Computed values

With the study of a defect in HSE06 (with r²SCAN's lattice and size correction), we obtain for O_N in InAl₂N₃ (P6₁) a HSE06 oxygen donor ionization energy of 0.06 eV, a defect acceptor ionization energy E_A − E_V calculated with HSE06 of 3.17 eV and a deepest defect energy level above the VBM or below the CBM, whichever is closer (DFT-HSE06) of 0.06 eV.
With the study of a defect in HSE06 (with r²SCAN's lattice and size correction), we obtain for O on N's site in CuPN2 (I-42d) a HSE06 oxygen donor ionization energy of 1.20 eV, a defect acceptor ionization energy E_A − E_V calculated with HSE06 of 2.14 eV and a deepest defect energy level above the VBM or below the CBM, whichever is closer (DFT-HSE06) of 1.20 eV.